Task: estimate the DFT (PBE) result for cubic BiK3 (remark: doubtful).
Answer: reciprocal of the direction-averaged inverse hole effective mass 0.175 mₑ

Task: estimate the HSE06@PBE result for ZB InP (+0.75% biaxial strain in the (001) plane).
Answer: computed energy gap 1.2 eV
When unstrained InP (F-43m) is measured, the band gap is 1.42 eV.